| Formula | Symmetry | Theory | Interband part of Im ε(ω) at a photon energy of 3 eV | Interband part of Im ε(ω) at a photon energy of 5 eV |
|---|---|---|---|---|
| BaTaO3 | Pm-3m | r2SCAN meta-GGA | 0.22 | 1.1 |